Computed values

- Mg5Y, (101)-oriented film, ~13 Å thick ({301} of the parent tetragonal lattice): DFT (PBEsol) length of lattice vector a 3.505 Å, cell length b 12.10 Å, mean NN distance 3.102 Å, thickness d from the bottommost to the topmost atom 12.07 Å